Task: estimate the PET-OMat-S (machine-learned potential) result for V2Co in I4/mcm (remark: without LO-TO splitting).
Answer: top zone-centre optical mode 372 1/cm

Q: What does SevenNet-0 (machine-learned potential) give for Ta₄Ru₃Co in I4/mmm (remark: without LO-TO splitting)?
A: The top zone-centre optical mode is 132 1/cm.

Task: estimate the rev-vdW-DF2 result for 1T-SnSe2 in P-3m1 (remark: without LO-TO splitting).
Answer: top zone-centre optical mode 234 1/cm

Q: What does DFT-LDA give for RbLiZnTe₂ in I4̄m2 (remark: without LO-TO splitting)?
A: The top zone-centre optical mode is 368 1/cm.

Task: estimate the MACE-MPA-0 (machine-learned potential) result for Ga₆C₃N₂ in R3̄m (remark: without LO-TO splitting).
Answer: top zone-centre optical mode 560 1/cm

Task: estimate the DFT (PBEsol) result for Fe₂Al₃Sn in Fd3̄m (remark: without LO-TO splitting).
Answer: top zone-centre optical mode 377 1/cm

Task: estimate the LC-ωPBE result for Ba₂Ti₂SnO₈ in C2/m (remark: without LO-TO splitting).
Answer: top zone-centre optical mode 701 1/cm

Task: estimate the PET-OMat-S (machine-learned potential) result for LaYFe₂CGe₂ in Cm (remark: without LO-TO splitting).
Answer: top zone-centre optical mode 842 1/cm